Simulation summary

According to MACE-MPA-0+D3(BJ) (machine-learned potential), tetragonal SiO2 (I41/amd, No. 141) has an energy relative to the P3221 structure of 185.4 meV/atom.